A 2D form of MgGeTi2O6 was studied in MACE-MPA-0 (machine-learned potential) (remark: doubtful: the cell and its end members may not have kept one structure), where its mixing energy relative to isostructural GeTiO3 and MgTiO3 sheets equals -38.50 meV/atom.